Simulation summary

Cu2O5Sr2 [#55], (130) surface by r²SCAN => specific surface energy 1.0 J m-2
Ni3CdZn4 [I-42m], (001) surface, no spin by r2SCAN+rVV10 (remark: perhaps lowered by a distortion) => specific surface energy 0.4 J m-2
Co6ScTa [#225], (110) surface by r²SCAN => specific surface energy 2.4 J m-2
CoGe4Mn9 [#23], (101) surface by r²SCAN => specific surface energy 1.4 J m-2
CsRa4B3N6 [Im-3m], (411) surface by r²SCAN (remark: perhaps lowered by a distortion) => specific surface energy 0.6 J m-2
ludwigite (BFeMg2O5), (201) surface by r2SCAN+U => specific surface energy 1.2 J m-2
O8Os2Pb3 [#10], (010) surface by r²SCAN (remark: may be polar) => specific surface energy 0.4 J m-2
F6GePd [#225], (311) surface by r²SCAN => specific surface energy 0.5 J m-2
NaCrTe2 [P-3m1], (01-12) surface by r²SCAN => specific surface energy 0.4 J m-2
AlSiTe3 [#162], (0001) surface by r²SCAN => specific surface energy 0.0 J m-2
K5Ag6TbCu2F32 [P2], (10-1) surface by r²SCAN (remark: may be polar) => specific surface energy 0.4 J m-2
NbO [#221], (310) surface by r²SCAN => specific surface energy 2.0 J m-2
InSe [#148], (10-10) surface by r2SCAN+rVV10 => specific surface energy 0.4 J m-2
BBe9NO9 [#8], (31-6) surface by r²SCAN => specific surface energy 1.6 J m-2
AlNiO2 [#11], (100) surface by r2SCAN+U => specific surface energy 1.1 J m-2
Tl2In2Se3 [P21/c], (010) surface by r2SCAN+rVV10 => specific surface energy 0.5 J m-2
LuN3Tc [#62], (010) surface by r²SCAN (remark: perhaps lowered by a distortion) => specific surface energy 1.1 J m-2
Cl3CuSn [#161], (11-20) surface by r²SCAN => specific surface energy 0.1 J m-2
BaCdFP [#166], (10-14) surface by r²SCAN => specific surface energy 0.4 J m-2
Zr3V3C [Fd-3m], (111) surface by PBEsol => specific surface energy 2.1 J m-2
CaLa2Fe3C6 [Amm2], (111) surface by r²SCAN => specific surface energy 1.3 J m-2
zavaritskite (BiFO), (001) surface by r²SCAN => specific surface energy 0.2 J m-2
chalcopyrite InLiS2, (110) surface by r2SCAN+rVV10 => specific surface energy 0.7 J m-2
MnTc4V3 [#229], (211) surface by r2SCAN+rVV10 => specific surface energy 3.5 J m-2
SnPo [Fm-3m], (110) surface by r2SCAN+rVV10 => specific surface energy 0.4 J m-2
Ca3Hf2O7 [Cmc21], (010) surface by r²SCAN => specific surface energy 1.3 J m-2
Al3Nb15Sn2 [#84], (110) surface by r²SCAN => specific surface energy 2.1 J m-2
WFe2 [P63/mmc], (10-11) surface by r²SCAN => specific surface energy 2.9 J m-2
GeMoV8 [#10], (21-1) surface by r²SCAN => specific surface energy 2.4 J m-2
Cr5B2As [I4/mcm], (001) surface by r²SCAN => specific surface energy 1.5 J m-2
LiMo4Co5Ge5 [I-4], (121) surface, no spin by r2SCAN+rVV10 (remark: may be polar) => specific surface energy 2.5 J m-2
HgSnSr [#186], (10-12) surface by r2SCAN+rVV10 => specific surface energy 0.8 J m-2